First-principles data

Q: What does r2SCAN with the coupling to phonons give for ZrNb2C3 in P4/nmm (spin-orbit: if heavy)?
A: The linear specific heat coefficient γ$_{el}$ (r2SCAN, incl. any SOC correction) is 9.11 mJ/(mol K²).

Q: What does HSE06+D3 give for Al2CS in P-3m1 (temperature: 300)?
A: The lattice part of the thermal conductivity parallel to c at 300 K (Boltzmann transport theory, HSE06 hybrid DFT) is 5.80 W m-1 K-1.

Task: estimate the Boltzmann equation in r2SCAN, with Ta's mass set to 92.9 result for tetragonal tantalum orthoborate in I4$_{1}$/amd (temperature: 300, mass of: Ta, mass: 92.9).
Answer: off-diagonal share of the phonon thermal conductivity at 300 K from r2SCAN Boltzmann transport with one atomic species assigned a different mass 0.99 %, four-phonon scattering fraction for heat-carrying modes at 300 K from the Boltzmann transport equation with r2SCAN and an altered atomic mass for one element 2.1 %, phonon mean free path at 50% cumulative lattice thermal conductivity at 300 K (BTE, r2SCAN, one element's mass changed) 137.4 nm, lattice thermal conductivity along the a axis at 300 K from the Boltzmann transport equation in r2SCAN with the atomic mass of one element changed 43.34 W m-1 K-1, b-direction κ$_{ph}$ at 300 K from the Peierls–Boltzmann equation at the r²SCAN level, with one element assigned a different atomic mass 43.34 W m-1 K-1 and κ$_{ph}$ ∥ c (300 K, phonon BTE, DFT-r2SCAN, modified mass for one element) 55.56 W m-1 K-1

Task: estimate the HSE06 result for cubic PtSiS in P2$_{1}$3.
Answer: formation energy -0.82 eV/atom

Task: estimate the MPB, on r2SCAN with the gap of HSE06 result for Li2Mg2S3 in P63/mmc.
Answer: short-wavelength limit of anomalous group-velocity dispersion in a waveguide 629 nm

Q: What does r2SCAN+rVV10 give for MoAs2Te2 in P3m1?
A: The formation energy is -0.17 eV/atom.

Task: estimate the r2SCAN result for the (10-1) surface of Hf5MoN6 in C2/m.
Answer: work function Φ 2.22 eV

Task: estimate the HSE06 result for MgCoCrS4 in Imma.
Answer: calculated band gap 1.94 eV